{"formula": "Cd2Zn2SeTe3", "sg": "P3m1", "case": "Bi on the Te site (site 2 of 3), substituted fraction x = 1/12", "xc": "LDA", "remark": "doubtful: the moment doesn't fit the electron count, so bands are partly filled on this k-mesh", "total spin moment ms of the cell [μB]": 0.664, "largest local magnetic moment (spin contribution) [μB]": 0.317}